DFT results

Within LDA, cubic ZnCu2Ti (space group No. 225) (on the lattice of ZrCu2Zn) is found to have a bulk modulus of 95 GPa.

Within PBEsol, MgHfO3 (space group R3c) is found to have a bulk modulus of 171 GPa.

Within PBEsol, trigonal Mo2Ta2CN (space group No. 164) is found to have a bulk modulus of 277 GPa.

Cd6S4SeTe (space group P3m1) was studied in PET-OMat-S (machine-learned potential), where its bulk modulus equals 47 GPa.

Within PET-OMat-S (machine-learned potential), orthorhombic Au2Cs4SbP (space group No. 38) is found to have a bulk modulus of 13 GPa.

rhombohedral InSc2Sb (space group No. 166) was studied in PBEsol, where its bulk modulus equals 62 GPa.

Within PET-MAD-S 1.6 (machine-learned potential), tetragonal Al4AgTi5 (space group No. 123) is found to have a bulk modulus of 111 GPa.

Within PET-MAD-S 1.6 (machine-learned potential), rhombohedral B5P2As2Sb (space group No. 160) is found to have a bulk modulus of 138 GPa.

rhombohedral InMg2SbO6 (space group No. 146) was studied in PET-OMat-S (machine-learned potential), where its bulk modulus equals 146 GPa.

Within PBEsol, tetragonal Al4RhSrSi2 (space group No. 123) is found to have a bulk modulus of 95 GPa.

Within HSE06, orthorhombic CuAuZr2 (space group No. 65) is found to have a bulk modulus of 125 GPa.

Within rVV10, rhombohedral CaS2O6 (space group No. 146) is found to have a bulk modulus of 13 GPa.

Within PET-OMat-S (machine-learned potential), Ti3NiRh2 (space group P4/mmm) is found to have a bulk modulus of 174 GPa.

Within PBEsol, cubic NbGaBa2O6 (space group No. 225) is found to have a bulk modulus of 167 GPa.

Within PET-MAD-S 1.6 (machine-learned potential), tetragonal Sc4GaN5 (space group No. 82) is found to have a bulk modulus of 143 GPa.

orthorhombic AlSc3N (space group No. 65) was studied in MACE-MPA-0 (machine-learned potential), where its bulk modulus equals 92 GPa.